Simulation summary

According to PET-OMAD-S (machine-learned potential), CuAgCdSnSSe3 in P1 has a transverse speed of sound in a polycrystal of 1.702 km/s and an elastic Debye temperature of 196.4 K. At the GGA-PBEsol level, RbKH2I4 in I222 shows a transverse speed of sound in a polycrystal of 1.183 km/s and an elastic Debye temperature of 119.7 K.